Simulation summary

aqueous cleavage of the Si-O bond of Si(OH)3-OSO2OH (a cluster model of SiO2 in sulfuric acid) by water (helped by NH3), associative attack at 1 molar etchant, with 3 more water molecules included explicitly by ωB97M-V/SMD//B3LYP-D4 (remark: this method missed its lab check) => ΔG‡ at 25 °C (maximum rise in G from the reactants or any prior minimum) 34.0 kJ/mol, per-bond log10 TST rate (rate in s⁻¹) for 1 M etchant at T = 25 °C 6.8
Mo–O bond cleavage in MoO2(OH)-OMoO2OH (a cluster model of MoO3) by F⁻ in aqueous solution, microsolvated with 1 extra explicit H₂O, c(etchant) = 1 mol L⁻¹, new group adds to the metal first by LC-ωPBE-D3(BJ)/SMD//B3LYP-D4 (remark: this method missed its lab check; the metal has fewer neighbors than in many solids, so may react far more easily than its film; the metal may hold too few waters; with so few waters the barrier may be far off; ωB97M-V's barriers on metals are below measured ones; forms with a further bridge, which can be much lower, were left out) => ΔG‡ at 25 °C (maximum rise in G from the reactants or any prior minimum) 35.7 kJ/mol, per-bond log10 TST rate (rate in s⁻¹) for 1 M etchant at T = 25 °C 6.5